Calculations on monoclinic KB<sub>3</sub>O<sub>5</sub> in P2<sub>1</sub>/c, No. 14 with HSE06 yield a ΔE<sub>f</sub> of -2.52 eV atom⁻¹. As measured, K2B6O10 (phase not stated) has a formation enthalpy of -1107.4 kcal/mol, or -2.6679 eV/atom (polycrystal, 298 K, solution calorimetry).

With PBEsol, we obtain for half-Heusler YNiSb a ΔE<sub>f</sub> of -0.95 eV atom⁻¹.

With BEEF-vdW, we obtain for B1 YN a ΔE<sub>f</sub> of -1.69 eV atom⁻¹. In the lab, it shows a formation enthalpy of -301 kJ/mol (298 K).

With HSE06+D3, we obtain for inverse spinel CoFe<sub>2</sub>O<sub>4</sub> in Imma, No. 74 (remark: D3 may have made this false) a ΔE<sub>f</sub> of -1.74 eV atom⁻¹. Experiment gives CoFe2O4 (Fd-3m) a formation enthalpy of -1089 kJ/mol (298 K).

With vdW-DF2, we obtain for PbVO2(SeO3)F in Pbca a ΔE<sub>f</sub> of -1.93 eV atom⁻¹.

Calculations on orthorhombic Ga<sub>2</sub>Sn<sub>2</sub>S<sub>5</sub> in Pna2<sub>1</sub>, No. 33 with r2SCAN yield a ΔE<sub>f</sub> of -0.69 eV atom⁻¹.

Calculations on GdAs in Fm-3m with LAK yield a ΔE<sub>f</sub> of -1.56 eV atom⁻¹. As measured, it has a formation enthalpy of -74.4 kcal/mol, or -1.61 eV/atom (NaCl structure).

With HSE06+D3, we obtain for tetragonal Ba<sub>9</sub>SrTi<sub>10</sub>O<sub>30</sub> in P4, No. 75 a ΔE<sub>f</sub> of -3.35 eV atom⁻¹.

With vdW-DF-cx, we obtain for tetragonal HgCl in I4/mmm, No. 139 a ΔE<sub>f</sub> of -0.62 eV atom⁻¹. Measurements on it find a formation enthalpy of -265.45 kJ/mol for Hg2Cl2 (298 K).

Calculations on CrB-type ScSi in Cmcm (on the r2SCAN structure) with RPA yield a ΔE<sub>f</sub> of -0.79 eV atom⁻¹.

Calculations on monoclinic Li<sub>2</sub>SO<sub>4</sub>·H<sub>2</sub>O in P2<sub>1</sub>, No. 4 with PBE0 yield a ΔE<sub>f</sub> of -1.72 eV atom⁻¹. In experiments on Li2SO4·H2O (P21), the formation enthalpy is -414.2 kcal/mol for Li2SO4(H2O) (298 K).

Calculations on tetragonal La<sub>3</sub>Si<sub>2</sub> in P4/mbm, No. 127 with r2SCAN+D3 yield a ΔE<sub>f</sub> of -0.72 eV atom⁻¹.